When gaseous Ga(EtCp) (name: (ethylcyclopentadienyl)gallium) is calculated with G0W0@ωB97X-D3(BJ)//ωB97X-D3(BJ) (remark: not checked against measurements), the binding energy of occupied level 14 (counted from the highest, with levels of like energy grouped) is 20.3 eV, the binding energy of occupied level 15 (counted from the highest, with levels of like energy grouped) is 22.2 eV, the binding energy of occupied level 16 (counted from the highest, with levels of like energy grouped) is 22.3 eV, the binding energy of occupied level 17 (counted from the highest, with levels of like energy grouped) is 24.8 eV, the binding energy of occupied level 18 (counted from the highest, with levels of like energy grouped) is 25.1 eV and the binding energy of occupied level 19 (counted from the highest, with levels of like energy grouped) is 26.9 eV.
We ran G0W0@ωB97X-D3(BJ)//ωB97X-D3(BJ) on gaseous MgH(NiPr2) (name: (diisopropylamido)hydridomagnesium) (remark: not checked against measurements) and found that its binding energy of occupied level 14 (counted from the highest, with levels of like energy grouped) is 18.0 eV, its binding energy of occupied level 15 (counted from the highest, with levels of like energy grouped) is 19.5 eV, its binding energy of occupied level 16 (counted from the highest, with levels of like energy grouped) is 22.4 eV, its binding energy of occupied level 17 (counted from the highest, with levels of like energy grouped) is 22.8 eV, its binding energy of occupied level 18 (counted from the highest, with levels of like energy grouped) is 24.9 eV and its binding energy of occupied level 19 (counted from the highest, with levels of like energy grouped) is 27.0 eV.
We ran G0W0@ωB97X-D3(BJ)//ωB97X-D3(BJ) on gaseous Si(allyl)Me3 (name: (allyl)trimethylsilane) (remark: not checked against measurements) and found that its binding energy of occupied level 14 (counted from the highest, with levels of like energy grouped) is 21.7 eV, its binding energy of occupied level 15 (counted from the highest, with levels of like energy grouped) is 22.0 eV, its binding energy of occupied level 16 (counted from the highest, with levels of like energy grouped) is 23.0 eV and its binding energy of occupied level 17 (counted from the highest, with levels of like energy grouped) is 24.8 eV.
We ran G0W0@ωB97X-D3(BJ)//ωB97X-D3(BJ) on gaseous SnCl2(OMe2) (name: dichloro(dimethyl ether)tin) (remark: not checked against measurements) and found that its binding energy of occupied level 14 (counted from the highest, with levels of like energy grouped) is 18.0 eV, its binding energy of occupied level 15 (counted from the highest, with levels of like energy grouped) is 22.5 eV, its binding energy of occupied level 16 (counted from the highest, with levels of like energy grouped) is 23.6 eV, its binding energy of occupied level 17 (counted from the highest, with levels of like energy grouped) is 24.0 eV, its binding energy of occupied level 18 (counted from the highest, with levels of like energy grouped) is 24.5 eV and its binding energy of occupied level 19 (counted from the highest, with levels of like energy grouped) is 33.3 eV.
We ran G0W0@ωB97X-D3(BJ)//ωB97X-D3(BJ) on gaseous c-C4H3F5 (name: 1,1,2,2,3-pentafluorocyclobutane) (remark: not checked against measurements) and found that its binding energy of occupied level 14 (counted from the highest, with levels of like energy grouped) is 20.2 eV, its binding energy of occupied level 15 (counted from the highest, with levels of like energy grouped) is 20.4 eV, its binding energy of occupied level 16 (counted from the highest, with levels of like energy grouped) is 21.4 eV, its binding energy of occupied level 17 (counted from the highest, with levels of like energy grouped) is 23.4 eV, its binding energy of occupied level 18 (counted from the highest, with levels of like energy grouped) is 23.6 eV and its binding energy of occupied level 19 (counted from the highest, with levels of like energy grouped) is 28.3 eV.
When gaseous GaCpCl2 (name: dichloro(cyclopentadienyl)gallium) is calculated with G0W0@ωB97X-D3(BJ)//ωB97X-D3(BJ) (remark: not checked against measurements), the binding energy of occupied level 14 (counted from the highest, with levels of like energy grouped) is 23.0 eV, the binding energy of occupied level 15 (counted from the highest, with levels of like energy grouped) is 24.5 eV, the binding energy of occupied level 16 (counted from the highest, with levels of like energy grouped) is 27.1 eV, the binding energy of occupied level 17 (counted from the highest, with levels of like energy grouped) is 27.2 eV, the binding energy of occupied level 18 (counted from the highest, with levels of like energy grouped) is 27.3 eV and the binding energy of occupied level 19 (counted from the highest, with levels of like energy grouped) is 27.6 eV.
We ran G0W0@ωB97X-D3(BJ)//ωB97X-D3(BJ) on gaseous GaF3(NHMe2) (name: (dimethylamine)trifluorogallium) (remark: not checked against measurements) and found that its binding energy of occupied level 14 (counted from the highest, with levels of like energy grouped) is 26.9 eV, its binding energy of occupied level 15 (counted from the highest, with levels of like energy grouped) is 30.6 eV and its binding energy of occupied level 16 (counted from the highest, with levels of like energy grouped) is 35.1 eV.